First-principles data

crystal	symmetry	system	method	ionization energy [eV]
orthorhombic In₃N₂As (100) surface	Imm2	film thickness 3.7 Å	DFT (LDA)	5.34